## CsCaICl2 [P4/mmm]
r2SCAN+rVV10 results
volume: 35.9 Å³ per atom

## CaPdIn [Pnma, No. 62]
r2SCAN meta-GGA results
plasma frequency: 4.31 eV
rms Fermi velocity: 6.05 ×10⁵ m/s
resistivity times mean free path: 17.0 ×10⁻¹⁶ Ω m²
lowest plasma frequency: 3.67 eV
highest plasma frequency: 5.15 eV
resistivity times mean free path along best axis: 11.7 ×10⁻¹⁶ Ω m²

## Sc6AuGa5 [Cmmm]
r2SCAN meta-GGA results
electrons per atom (filled shells, Ga 4p): 2.5
band centre from the Fermi level (filled shells, Ga 4p): -2.66 eV

## Eu2(C2O4)(HPO3)2·4H2O [P-1]
r2SCAN meta-GGA results
shear modulus: 21.2 GPa
Young's modulus: 54.3 GPa
Poisson ratio: 0.28
density: 3.20 g/cm³
hydrostatic bulk modulus: 35.2 GPa
universal anisotropy index: 2.2